Computed values

monoclinic Mg2CdSc6In3 (No. 12) by r2SCAN meta-GGA => average distance between Mg and its 12 nearest neighbours 3.165 angstrom, average distance between Cd and its 12 nearest neighbours 3.163 angstrom
orthorhombic BaSr8MgLa2 (No. 44) by r2SCAN meta-GGA => average distance between Mg and its 12 nearest neighbours 4.021 angstrom